Calculated properties

At the PBEsol level, Si: the Si(001) surface with 3 Al and 1 O added, structure f13a5f shows an E_rel (start = 0) of 0.34 eV.
According to r2SCAN meta-GGA, HfO2: monoclinic HfO2 with 1 Al and 1 N added, and 1 Hf and 2 O removed, in charge state −2, structure 9db494 has an E_rel (start = 0) of -0.25 eV.
At the PBEsol level, Al2O3: the α-Al2O3(0001) surface with 2 Al and 2 F added, and 1 O removed, structure e4b0b9 shows an E_rel (start = 0) of -0.04 eV.
According to r2SCAN meta-GGA, SiO2: α-quartz with 1 C, 1 Na and 1 O added, in charge state +1, structure 17393e has an E_rel (start = 0) of -0.06 eV.